bare (0001)-oriented ruthenium surface, surface Ru atom (bonded to 9 Ru, and to O and C of the adsorbate; level with the adsorbate-free surface's top heavy atom) beside reacted RuCpEt(CO)2 (split into C8H10ORu (on Ru) and CO (on Ru)), coverage 0.99 per nm² by r2SCAN+rVV10 (remark: other products may be lower) => minimum bond distance r_min(Ru–Ru) 2.58 Å, max. Ru-Ru bond distance 2.75 Å, surface–adsorbate Ru–O bond length 2.32 Å, surface–adsorbate Ru–C bond length 2.61 Å